First-principles data

Cu (#225), (111) cleavage through a layer of substitutional Pd on Cu sites, 4.52 Pd per nm² or 1 per 4 primitive cells of the plane, neutral cell, cut between atomic planes 2.06 Å apart, with Pd in the crystal before cleaving | r2SCAN | net Bader charge of palladium: -0.42 e | shortest palladium-copper distance: 2.527 Å | length increase ΔL perpendicular to the sheet: 0.10 Å
single Pd atom on freestanding 1H-MoS$_{2}$ monolayer with two adjacent S vacancies in the top S layer, where it lands from below | r2SCAN+rVV10 | Q$_{B}$(Pd): 0.24 e | Pd magnetic moment (Hirshfeld): 0.00 Bohr magnetons | net magnetic moment (spin): 0 Bohr magnetons | distance of closest approach between Pd and S atoms: 2.31 Å | distance of closest approach between Pd and Mo atoms: 2.77 Å
one Pd atom on free-standing monolayer 1T-HfSe2 with one Se vacancy in the upper face, where it lands from below | r2SCAN+rVV10 | Q$_{B}$(Pd): -0.56 e | Pd magnetic moment (Hirshfeld): 0.00 Bohr magnetons | net magnetic moment (spin): 0 Bohr magnetons | distance of closest approach between Pd and Se atoms: 2.46 Å | distance of closest approach between Pd and Hf atoms: 2.68 Å
one Pd atom on free-standing monolayer 1T-TiS2 with two S vacancies, one in each face and as close as they can be, where it lands | r2SCAN+rVV10 | Q$_{B}$(Pd): -0.52 e | Pd magnetic moment (Hirshfeld): 0.00 Bohr magnetons | net magnetic moment (spin): 1.96 Bohr magnetons | distance of closest approach between Pd and S atoms: 2.39 Å | distance of closest approach between Pd and Ti atoms: 2.49 Å
Co (#194), (0001) cleavage through a layer of substitutional Pd on Co sites, 4.78 Pd per nm² or 1 per 4 primitive cells of the plane, neutral cell, cut between atomic planes 1.98 Å apart, with Pd on the relaxed surface after cleaving | PBEsol | net Bader charge of palladium: -0.45 e | shortest palladium-cobalt distance: 2.473 Å | vertical position of Pd with respect to the outermost host atom (positive outward): 0.28 Å | magnetic moment on the Pd atom: 0.34 Bohr magnetons
NiAl (#221), palladium at the nickel position | r2SCAN | net Bader charge of palladium: -2.33 e | magnetic moment on the Pd atom: 0.0 Bohr magnetons | trace of the relaxation volume tensor: 5.4 Å3 | shortest palladium-aluminum distance: 2.54 Å | shortest palladium-nickel distance: 2.87 Å